Computed values

According to DFT (PBEsol), La2NaO6Ta (P21/c) ((010) biaxial strain, ε = -2.4%) (remark: without LO-TO splitting) has a highest-frequency Γ mode without LO–TO splitting of 734 cm^-1.
At the DFT (PBEsol) level, BiGaK2O4 (P2/m) (remark: doubtful: two programs disagree under PBEsol) shows a lowest q = 0 optical phonon frequency ν_opt (minus sign if imaginary) of -67.06 cm^-1.
At the HSE06 hybrid DFT level, CaO2Sr (R-3m) shows a computed Eg of 4.89 eV.
According to r2SCAN+rVV10, SSe2TeW2 (Cm) has an average bond length from S to its 3 closest atoms of 2.424 Å and an average bond length from Se to its 3 closest atoms of 2.535 Å.
According to SevenNet-0 (machine-learned potential), CrIn2SbO8 (Cmmm) has a G_VRH of 54.28 GPa, a VRH Young's modulus of 144.8 GPa, an isotropic Poisson ratio (VRH) of 0.333, a polycrystalline longitudinal sound velocity of 6.027 km/s, a polycrystalline shear wave velocity of 3.013 km/s and an elastic-constant Debye temperature TD of 436.0 K.
According to DFT-LDA, InGa5Sb6 (P-4m2) (remark: doubtful: it includes the strain energy of another functional's geometry) has a ΔHf of -0.10 eV atom⁻¹.
At the HSE06 hybrid DFT level, Al2N4ScY (C2/m) ((010) biaxial strain, ε = +1.2%) shows a computed Eg of 1.92 eV.
At the PET-OMat-S (machine-learned potential) level, CdHgS2 (R3m) (at 1.5 GPa) shows a mean atomic volume of 25.8 Å3/atom.